Mn3Pd20P6 (311) surface [Fm-3m, #225] | r2SCAN | work function: 4.62 eV
Hf3PtN [Pnma], (120) surface | r2SCAN | work function: 3.71 eV
Fe3Al8 (310) surface [C2/c, #15] | r2SCAN+rVV10 | work function: 4.23 eV
Sc3IrC4 (111) surface [C2/m, #12] | r2SCAN | work function: 2.85 eV
La2Te (100) surface [Pnma, #62] | r2SCAN+rVV10 | work function: 3.22 eV
Zr5Sn3N [P63/mcm], (11-22) surface | r2SCAN | work function: 3.77 eV
Hf4TiN4 [I4/m], (001) surface | PBEsol | work function: 2.91 eV
YCo3 [R-3m], (01-12) surface | r2SCAN | work function: 3.46 eV